Compound	Space group	System	Method	Result
CuRhO3	C2/m	on the lattice of CoCuO3	PBEsol+DMFT	largest lasting magnetic moment of any d shell in the paramagnetic regime 0.482 μB; instantaneous d-shell moment (maximum over sites) 1.289 μB; quasiparticle mass renormalization 1.970
Nb (niobium)	-	-1.6% biaxial strain in the (110) plane	PBEsol+DMFT	largest lasting magnetic moment of any d shell in the paramagnetic regime 0.123 μB; instantaneous d-shell moment (maximum over sites) 1.741 μB; quasiparticle mass renormalization 1.117
Mn2N (dimanganese nitride)	Pnnm	-1% biaxial strain in the (001) plane	PBEsol+DMFT	largest lasting magnetic moment of any d shell in the paramagnetic regime 2.514 μB; instantaneous d-shell moment (maximum over sites) 3.033 μB
Cu2Sb-type manganese aluminum germanide	-	-	PBEsol+DMFT	largest lasting magnetic moment of any d shell in the paramagnetic regime 1.789 μB; instantaneous d-shell moment (maximum over sites) 2.483 μB
Fe5B2Pb	I4/mcm	-	PBEsol+DMFT	largest lasting magnetic moment of any d shell in the paramagnetic regime 1.183 μB; instantaneous d-shell moment (maximum over sites) 2.031 μB; quasiparticle mass renormalization 3.070
Ga2NiCo4Ag	R-3m	-	PBEsol+DMFT	largest lasting magnetic moment of any d shell in the paramagnetic regime 0.643 μB; instantaneous d-shell moment (maximum over sites) 1.516 μB; quasiparticle mass renormalization 2.132
IrMnZr	Imma	-	PBEsol+DMFT	largest lasting magnetic moment of any d shell in the paramagnetic regime 1.869 μB; instantaneous d-shell moment (maximum over sites) 2.644 μB; quasiparticle mass renormalization 3.021
NiCr5Te8	P2/m	-0.5% biaxial strain in the (001) plane	PBEsol+DMFT	largest lasting magnetic moment of any d shell in the paramagnetic regime 3.432 μB; instantaneous d-shell moment (maximum over sites) 3.656 μB
Ni2Pt2CoFe3	Pmmm	-	PBEsol+DMFT	largest lasting magnetic moment of any d shell in the paramagnetic regime 2.417 μB; instantaneous d-shell moment (maximum over sites) 2.700 μB
VRh3	Pm-3m	+1.6% biaxial strain in the (111) plane	PBEsol+DMFT	largest lasting magnetic moment of any d shell in the paramagnetic regime 0.140 μB; instantaneous d-shell moment (maximum over sites) 1.873 μB; quasiparticle mass renormalization 1.213
CrAgLiO4	I-4	-	PBEsol+DMFT	largest lasting magnetic moment of any d shell in the paramagnetic regime 0.093 μB; instantaneous d-shell moment (maximum over sites) 1.687 μB
Co2CaAs2	I4/mmm	-	PBEsol+DMFT	largest lasting magnetic moment of any d shell in the paramagnetic regime 0.407 μB; instantaneous d-shell moment (maximum over sites) 1.417 μB; quasiparticle mass renormalization 1.709
Ti3S	P6322	-	PBEsol+DMFT	largest lasting magnetic moment of any d shell in the paramagnetic regime 0.136 μB; instantaneous d-shell moment (maximum over sites) 1.670 μB
GaMo2C MAX phase	P63/mmc	-0.8% uniaxial strain along [0001]	PBEsol+DMFT	largest lasting magnetic moment of any d shell in the paramagnetic regime 0.097 μB; instantaneous d-shell moment (maximum over sites) 1.746 μB; quasiparticle mass renormalization 1.096
Mn4TiTaB2	Amm2	+1.6% uniaxial strain along [100]	PBEsol+DMFT	largest lasting magnetic moment of any d shell in the paramagnetic regime 0.432 μB; instantaneous d-shell moment (maximum over sites) 1.969 μB; quasiparticle mass renormalization 1.451
FeTi3S6	R-3	-	PBEsol+DMFT	largest lasting magnetic moment of any d shell in the paramagnetic regime 0.445 μB; instantaneous d-shell moment (maximum over sites) 1.630 μB; quasiparticle mass renormalization 1.322